First-principles data

PBEsol run on trigonal ordered Al₀.₅In₀.₅P (space group P3m1) finished: density = 4.003 g/cm³, mean distance to the nearest neighbour = 2.433 Å, lattice constant a = 3.889 Å, lattice constant c = 19.36 Å, mean distance from the P site to its first shell of neighbours = 2.517 Å